{"formula": "In2ScN3", "sg": "Imm2, #44", "xc": "r²SCAN", "remark": "without LO-TO splitting", "maximum zone-center phonon frequency (no LO-TO splitting) [cm-1]": 589}
{"formula": "In3Sb2", "sg": "P-3m1, #164", "xc": "GGA-PBEsol", "remark": "without LO-TO splitting", "maximum zone-center phonon frequency (no LO-TO splitting) [cm-1]": 127}